First-principles data

TaMo6 (space group R-3m), +2% biaxial strain in the (0001) plane | r2SCAN | mean density of states in a window of roughly ±0.2 eV centred on EF: 0.495 states/eV per atom | strain-induced change in total energy: 15.18 meV/atom | average in-plane stress (σxx + σyy)/2 (tensile > 0): 7.625 GPa
TaAu2 (space group I4/mmm, no. 139), lattice parameters set to HfAu2 values | r2SCAN+rVV10 | mean density of states in a window of roughly ±0.2 eV centred on EF: 0.766 states/eV per atom | mean Fermi speed: 3.843 10⁵ m/s
TiMoReS6 (space group Cm, no. 8), at 4.5 GPa | rVV10 | mean density of states in a window of roughly ±0.2 eV centred on EF: 0.207 states/eV per atom
TiNbAl (space group P63/mmc, no. 194), applied [11-20]–[1-100] shear of +2.4% | LDA | mean density of states in a window of roughly ±0.2 eV centred on EF: 0.485 states/eV per atom
LaAg2Al2 (space group I4/mmm), at 1.5 GPa | AM05 | mean density of states in a window of roughly ±0.2 eV centred on EF: 0.627 states/eV per atom
Mg2Zr2Hg (space group I4/mmm) | HSE06 | mean density of states in a window of roughly ±0.2 eV centred on EF: 0.702 states/eV per atom | Hill-averaged shear modulus GH: 28.68 GPa | VRH Young's modulus: 75.71 GPa | C11: 88.46 GPa | C12: 72.34 GPa | C13: 57.07 GPa
Y2CuAgSn (space group Amm2, no. 38) | vdW-DF3-opt2 | mean density of states in a window of roughly ±0.2 eV centred on EF: 0.717 states/eV per atom
ScZnGa2 (space group R-3m, no. 166) | LDA | mean density of states in a window of roughly ±0.2 eV centred on EF: 0.367 states/eV per atom | mean Fermi speed: 5.594 10⁵ m/s
Sc3MgO (space group Pm-3m, no. 221) | r2SCAN+rVV10 | mean density of states in a window of roughly ±0.2 eV centred on EF: 0.514 states/eV per atom | Drude ħω_p (rms average over x, y and z): 2.862 eV | direction-averaged ρλ: 20.19 10⁻¹⁶ Ω m²
AuIn2 (space group Fm-3m, no. 225) | r2SCAN | mean density of states in a window of roughly ±0.2 eV centred on EF: 0.331 states/eV per atom | mean Fermi speed: 12.17 10⁵ m/s
Au2Ag2In (space group C2/m) | r2SCAN+SOC | mean density of states in a window of roughly ±0.2 eV centred on EF: 0.273 states/eV per atom
Ti4SiC2As (space group P-6m2, no. 187) | r2SCAN | mean density of states in a window of roughly ±0.2 eV centred on EF: 0.396 states/eV per atom
TiV2C2 (space group Immm, no. 71) | GAM | mean density of states in a window of roughly ±0.2 eV centred on EF: 0.425 states/eV per atom | Drude ħω_p (rms average over x, y and z): 3.617 eV | direction-averaged ρλ: 14.48 10⁻¹⁶ Ω m²
CdCo2P2 (space group I4/mmm, no. 139) | r2SCAN+rVV10 | mean density of states in a window of roughly ±0.2 eV centred on EF: 0.593 states/eV per atom
MgCdZn (space group Imma, no. 74) | WC | mean density of states in a window of roughly ±0.2 eV centred on EF: 0.251 states/eV per atom
BaPt4Mg (space group F-43m, no. 216) | r2SCAN | mean density of states in a window of roughly ±0.2 eV centred on EF: 0.807 states/eV per atom
Mn2PtGe (space group P4/mmm, no. 123), -1.2% uniaxial deformation along [100] | r2SCAN | mean density of states in a window of roughly ±0.2 eV centred on EF: 0.509 states/eV per atom | mean Fermi speed: 5.022 10⁵ m/s | spin polarization near the Fermi level: 13.49 % | largest on-site spin moment: 3.985 μB | strain-induced change in total energy: 0.571 meV/atom | uniaxial normal stress (compression negative): -1.135 GPa
orthorhombic nickel germanide (space group Pnma, no. 62), (010) plane strained biaxially by +0.8% | AM05 | mean density of states in a window of roughly ±0.2 eV centred on EF: 0.304 states/eV per atom | strain-induced change in total energy: 0.446 meV/atom | average in-plane stress (σxx + σyy)/2 (tensile > 0): 0.694 GPa
Y2SnS (space group R-3m, no. 166) | PBEsol | mean density of states in a window of roughly ±0.2 eV centred on EF: 0.608 states/eV per atom | mean Fermi speed: 4.376 10⁵ m/s | Hill-averaged shear modulus GH: 24.72 GPa | VRH Young's modulus: 67.13 GPa | C11: 104.5 GPa | C12: 51.00 GPa
Mo2GaC (space group R3m) | PBEsol | mean density of states in a window of roughly ±0.2 eV centred on EF: 0.523 states/eV per atom | mean Fermi speed: 4.555 10⁵ m/s | Hill-averaged shear modulus GH: 121.2 GPa | VRH Young's modulus: 305.9 GPa | C11: 351.9 GPa | C12: 107.5 GPa
PdS2F (space group C2221, no. 20) | MS-PBEl | mean density of states in a window of roughly ±0.2 eV centred on EF: 0.360 states/eV per atom
ZrPt2Se6 (space group P-3m1, no. 164), at 8 GPa | WC | mean density of states in a window of roughly ±0.2 eV centred on EF: 0.178 states/eV per atom
HfAg5 (space group P4/mmm, no. 123), under biaxial strain of +2% in the (001) plane, other dimensions fixed | r2SCAN+SOC | mean density of states in a window of roughly ±0.2 eV centred on EF: 0.566 states/eV per atom | strain-induced change in total energy: 9.392 meV/atom | average in-plane stress (σxx + σyy)/2 (tensile > 0): 3.853 GPa
ScZrRuIr (space group F-43m, no. 216) | HSE06 | mean density of states in a window of roughly ±0.2 eV centred on EF: 0.155 states/eV per atom | Hill-averaged shear modulus GH: 102.9 GPa | VRH Young's modulus: 262.0 GPa | C11: 354.2 GPa | C12: 110.8 GPa | C44: 92.02 GPa